DFT results

| Crystal | Symmetry | System | Theory | Result | experiment |
|---|---|---|---|---|---|
| CaPdF₄ (calcium palladium fluoride) | I4/mcm | - | r²SCAN | directionally averaged lattice thermal conductivity κl at room temperature for a monoisotopic composition (Peierls–Boltzmann equation, r2SCAN) 6.14 W/mK; four-phonon contribution to the total scattering rate of heat-carrying phonons at room temperature (BTE, r2SCAN) 6 % | - |
| KCu₂S₂ (potassium copper sulfide) | I4/mmm | - | PBEsol | minimum eigenvalue of the electron-phonon resistivity tensor ρe-ph at room temperature 33.30 micro-ohm cm; resistivity anisotropy ρ_max/ρ_min 5.27; resistivity due to phonon scattering at 77 K, calculated with Ziman's formula 7.34 micro-ohm cm; temperature coefficient of resistivity (TCR) due to electron-phonon scattering at room temperature 0.37 % per K; Drude scattering time τ at room temperature 15.4 fs; PBEsol plasma energy 2.64 eV | - |
| Ag₇Sb (silver antimonide) | P-6m2 | - | r²SCAN | calculated density 9.95 g/cm³; energy of cohesion 2.80 eV per atom; density of states at the Fermi level 0.247 per eV per atom | - |
| CsTa₃Te₃ (cesium tantalum telluride) | Immm | - | r2SCAN+rVV10 | calculated density 8.21 g/cm³; decomposition energy (negative if stable) 111 meV atom⁻¹; energy of cohesion 5.22 eV per atom; density of states at the Fermi level 0.13 per eV per atom | - |
| ReO3-type tungstic oxide | - | - | r²SCAN | formation energy per atom -2.27 eV per atom | formation enthalpy -843 kJ/mol (ReO3 type) |
| Ba2O(CN2) | R-3m | - | HSE06+D3 | calculated smallest direct gap 4.10 eV; calculated density 4.64 g/cm³; decomposition energy (negative if stable) 40 meV atom⁻¹ | - |
| RbReO2Cl4 | Cm | no spin | r2SCAN+rVV10 | atomic volume 24.5 Å³ per atom | - |
| SnP2Se6 | R3 | - | an independent-particle absorption spectrum (r2SCAN, shifted to HSE06's gap) | high-frequency dielectric constant ε∞ in the independent-particle approximation 9.37; calculated absorption onset offset E_onset − Eg 0.27 eV | - |